Computed values

At the r2SCAN+rVV10 level, the ligand transfer F* + Al(CH3)3 → CH3* + AlF(CH3)2, which hands CH3 to a top Al atom (originally bonded to 2 O and 2 F; already with 2 CH3 in place of as many F) on fluorinated α-Al2O3(0001), with 10.2 F per nm² (1.37 nm² cell) (remark: the starting surface has a lower form) shows a ZPVE correction to the activation barrier from the adsorbed state of 0.02 eV, a ZPVE correction to the saddle-point energy relative to isolated reactants of 0.03 eV and a ZPE contribution to the adsorption energy of the unreacted adsorbed state of 0.01 eV.

According to r2SCAN+rVV10, the reaction N2H4 → NH2* + NH2* (dissociative adsorption) on adsorbate-free Cu(110) (1.08 nm² slab cell) (remark: a structure isn't fully relaxed) has a difference in zero-point energy between the transition state and the adsorbed state of -0.16 eV and a ΔE_ZPE of the TS with respect to the separated reactants of -0.07 eV.